Simulation summary

When the Se–O complex (Se_As–O_As) in GaAs (charge +1, spin 1/2, about Cs symmetry, nucleus: Ga with 4 As at 2.44 to 2.46 Å, 4.09 Å from the atom with the most spin, mean of 2 alike) is calculated with DD-PBE0 on HSE06 geometries (remark: this charge is never the stable one; the isotropic part lacks core polarization), the isotropic hyperfine parameter a(⁶⁹Ga) is 89.3 MHz and the axial hyperfine coupling constant b of ⁶⁹Ga (with A∥ = a + 2b) is 6.19 MHz. We ran DD-r2SCAN on the vacancy–Ge complex (V_N–Ge_Al) in AlN (total magnetic moment 0 μB for q = 0 and 1 μB for q = -1, metastable configuration at q = 0) (remark: one charge is never the lowest (negative U)) and found that its (0/1-) thermodynamic transition level above the valence band edge is 5.22 eV and its (0/1-) thermodynamic transition level below the conduction band edge is 1.43 eV. When cubic BAs (space group F4̄3m, no. 216) ((111)[112̄] shear superimposed on a constant hydrostatic tensile stress of 2 GPa, other stress components relaxed, stress and strain relative to the hydrostatic state) is calculated with r²SCAN, the min. B-As distance at max. stress (neighbors defined at zero strain) is 2.04 Å and the max. B-As interatomic distance at max. stress (zero-strain neighbor list) is 2.24 Å. We ran RPBE on rescaled r2SCAN geometries on I trapped at a vacancy of Ti in TiAl3 (space group I4/mmm) (remark: not checked against measurements; the lowest interstitial has a host atom off its site, which may take a high barrier to reach; a lower, broken-up form of the interstitial isn't counted) and found that its log₁₀(N_vac/N_host) for a trapped I fraction of 0.5 at T = 100 °C is -41.4, its log₁₀(N_vac/N_host) for a trapped I fraction of 0.5 at T = 400 °C is -23.4 and its log₁₀(N_vac/N_host) for a trapped I fraction of 0.5 at T = 800 °C is -15.0. When the reaction Ni(iPr-dad)2* → Ni(iPr-dad)* + iPr-dad* on Al/Ni-terminated NiAl(110) precovered with 7.3 CH3 per nm² (1.64 nm² cell, iPr-dad: 1,4-diisopropyl-1,4-diazabutadiene) is calculated with RPBE//rev-vdW-DF2 (remark: the reactant is unbound in this method, so this means little), the activation barrier relative to the adsorbed reactant is 2.28 eV. We ran r2SCAN+rVV10 on rev-vdW-DF2 geometries on an ordered monolayer of the thiol C4H10S (R-SH → RS* + H*, R = butyl, H* on a surface anion) on clean RuO₂(110) surface (Γ = 3.4 molecules nm⁻², 2/cell) (remark: not checked against measurements; r2SCAN+rVV10's magnetism here may be an artefact) and found that its substrate workfunction (WF) before SAM deposition is 5.61 eV. We ran DD-PBE0 on HSE06 geometries on Mg on Hf's site next to interstitial Cu in monoclinic HfO2 (space group P21/c) (charge +2, spin 1/2, about C1 symmetry, nucleus: O with 3 Hf at 2.03 to 2.19 Å, 2.72 Å from the atom with the most spin) and found that its Fermi contact hyperfine coupling a_iso of ¹⁷O is -8.65 MHz, its axial component of the ¹⁷O hyperfine tensor, (A∥ − A_iso)/2 is -9.28 MHz, its ¹⁷O quadrupolar coupling constant C_Q is -0.86 MHz and its net spin within the atom's Voronoi cell is 0.052 electrons. We ran HSE06 on the N–N complex (N_O–N_O) in θ-Al₂O₃ (space group C2/m, no. 12) (charge +1, spin 1/2, on the O site with 3 Al at a mean 1.79 Å and the O site with 3 Al at a mean 1.79 Å, about C2h symmetry, nucleus: N with 1 N at 1.39 Å and 3 Al at 1.99 to 2.04 Å, part of the defect and with the most spin, mean of 2 alike) (remark: this charge is never the stable one) and found that its site-projected net spin of p character (PAW sphere) is 0.268 electrons. We ran r2SCAN molecular dynamics on one impact of a neutral 75 eV Ar atom on Si(100)-(2×1) surface with all dimers doubly occupied by F (one per dimer atom) (normal incidence, b = 1.31 Å and 0.63 Å to Si atoms at 2.5 Å and 3.9 Å below the top respectively, T_s = 0 K, depth counted from the highest atom of the host, positive below) (remark: one trajectory, not a mean) and found that its nearest-neighbor distance of the projectile at t = 21.3 fs is 2.65 Å, its nearest-neighbor distance of the projectile at t = 24.8 fs is 2.28 Å, its nearest-neighbor distance of the projectile at t = 39.1 fs is 1.30 Å, its nearest-neighbor distance of the projectile at t = 44.2 fs is 1.79 Å, its nearest-neighbor distance of the projectile at t = 208.9 fs is 2.99 Å and its nearest-neighbor distance of the projectile at t = 349.6 fs is 2.86 Å. When an O vacancy near the interface of Hf₀.₅Zr₀.₅O₂/SiO₂ on the Si(001) substrate (0.2 Å into the Si from interface 4, the lower (001) face of Si against SiO2, at a site bonded to 2 Si, Fermi level at the VBM of Si, against O2 molecules) is calculated with HISS (remark: one site in one model; not checked against measurements), the formation energy, charge state 0 is 4.89 eV, the formation energy, charge state -1 is 7.85 eV and the formation energy, charge state -2 is 9.53 eV. We ran HSE06 on r2SCAN geometries on a Ga atom (bonded to 5 O; 3.31 Å from the defect) at interstitial H (charge +1; as a hydroxyl; nearest metals Ga at 2.3 Å, Ga at 2.5 Å, Ga at 2.5 Å, Ga at 2.9 Å and Zn at 3.0 Å) in amorphous 2:3:1 indium-gallium-zinc oxide (remark: such values missed their lab check; a learned potential made the glass; includes a lasting rearrangement of the glass) and found that its C_Q(⁷¹Ga) is -15.1 MHz. When a Ge substitutional on Sb (Ge_Sb) in tetragonal ordered AlSb₀.₅As₀.₅ (space group P4̄m2, no. 115) (ordered alloy) is calculated with HSE06 (remark: not converged with the cell's size; spin-orbit coupling matters here, and is left out; not checked against measurements), the (0/1-) thermodynamic transition level above the valence band edge is 0.22 eV and the (0/1-) thermodynamic transition level below the conduction band edge is 1.12 eV.